CoAl (space group P213) was studied in PET-OMat-S (machine-learned potential), where its volume per atom equals 12.1 Å^3/atom.